Calculations on C10H8CaO11Zn (#13) with r²SCAN+rVV10 shifted to the HSE06 gap yield an onset of direct absorption at 1 per μm of 4.08 eV, a theoretical onset above band gap of 0.08 eV, an onset of direct absorption at 10 per μm of 4.26 eV, a direct absorption at 589 nm of 0.00 per μm and an efficiency of an ideal solar cell 0.5 μm thick by direct absorption of 0.0 %.
Calculations on HfZrO4 (P21) with r²SCAN shifted to the HSE06 gap yield an onset of direct absorption at 1 per μm of 6.01 eV, a theoretical onset above band gap of 0.30 eV, an onset of direct absorption at 10 per μm of 6.26 eV, a direct absorption at 589 nm of 0.00 per μm and an efficiency of an ideal solar cell 0.5 μm thick by direct absorption of 0.0 %.
With r²SCAN+rVV10 shifted to the HSE06 gap, we obtain for C14H14Cl2N2O4Zn (C2/c) an onset of direct absorption at 1 per μm of 4.63 eV, a theoretical onset above band gap of 0.56 eV, an onset of direct absorption at 10 per μm of 4.63 eV, a direct absorption at 589 nm of 0.00 per μm and an efficiency of an ideal solar cell 0.5 μm thick by direct absorption of 0.0 %.
With r²SCAN+rVV10 shifted to the HSE06 gap, we obtain for CrH16C8O2Br2 (#2) an onset of direct absorption at 1 per μm of 3.49 eV, a theoretical onset above band gap of 0.02 eV, an onset of direct absorption at 10 per μm of 6.28 eV, a direct absorption at 589 nm of 0.00 per μm and an efficiency of an ideal solar cell 0.5 μm thick by direct absorption of 0.8 %.
With r²SCAN+rVV10 shifted to the HSE06 gap, we obtain for KCmGeS4 (#4) an onset of direct absorption at 1 per μm of 3.68 eV, a theoretical onset above band gap of 0.24 eV, an onset of direct absorption at 10 per μm of 3.94 eV, a direct absorption at 589 nm of 0.00 per μm and an efficiency of an ideal solar cell 0.5 μm thick by direct absorption of 0.8 %.
With r²SCAN shifted to the HSE06 gap, we obtain for LiPdIO6 (#163) an onset of direct absorption at 1 per μm of 3.44 eV, a theoretical onset above band gap of 0.06 eV, an onset of direct absorption at 10 per μm of 3.72 eV, a direct absorption at 589 nm of 0.00 per μm and an efficiency of an ideal solar cell 0.5 μm thick by direct absorption of 1.5 %.
With r²SCAN+rVV10 shifted to the HSE06 gap, we obtain for C14H12BrClN2O4 (P21) an onset of direct absorption at 1 per μm of 3.86 eV, a theoretical onset above band gap of 0.00 eV, an onset of direct absorption at 10 per μm of 4.71 eV, a direct absorption at 589 nm of 0.00 per μm and an efficiency of an ideal solar cell 0.5 μm thick by direct absorption of 0.1 %.
Calculations on SrPuGeO5 (#15) with r²SCAN shifted to the HSE06 gap yield an onset of direct absorption at 1 per μm of 3.62 eV, a theoretical onset above band gap of 0.54 eV, an onset of direct absorption at 10 per μm of 3.66 eV, a direct absorption at 589 nm of 0.00 per μm and an efficiency of an ideal solar cell 0.5 μm thick by direct absorption of 1.0 %.
With r²SCAN+U shifted to the HSE06 gap, we obtain for Ni2MnF6 (P-31m) an onset of direct absorption at 1 per μm of 5.26 eV, a theoretical onset above band gap of 0.17 eV, an onset of direct absorption at 10 per μm of 5.39 eV, a direct absorption at 589 nm of 0.00 per μm and an efficiency of an ideal solar cell 0.5 μm thick by direct absorption of 0.0 %.
With r²SCAN shifted to the HSE06 gap, we obtain for Lu2Ti4O11 (#15) an onset of direct absorption at 1 per μm of 4.88 eV, a theoretical onset above band gap of 0.07 eV, an onset of direct absorption at 10 per μm of 4.96 eV, a direct absorption at 589 nm of 0.00 per μm and an efficiency of an ideal solar cell 0.5 μm thick by direct absorption of 0.0 %.
Calculations on SrErInCl6 (#163) with r²SCAN+rVV10 shifted to the HSE06 gap (remark: 4f levels left out) yield an onset of direct absorption at 1 per μm of 4.65 eV, a theoretical onset above band gap of 0.11 eV, an onset of direct absorption at 10 per μm of 4.89 eV, a direct absorption at 589 nm of 0.00 per μm and an efficiency of an ideal solar cell 0.5 μm thick by direct absorption of 0.0 %.
With r²SCAN shifted to the HSE06 gap + spin-orbit coupling, we obtain for BiAl2BO6 (#15) an onset of direct absorption at 1 per μm of 4.35 eV, a theoretical onset above band gap of 0.20 eV, an onset of direct absorption at 10 per μm of 4.58 eV, a direct absorption at 589 nm of 0.00 per μm and an efficiency of an ideal solar cell 0.5 μm thick by direct absorption of 0.0 %.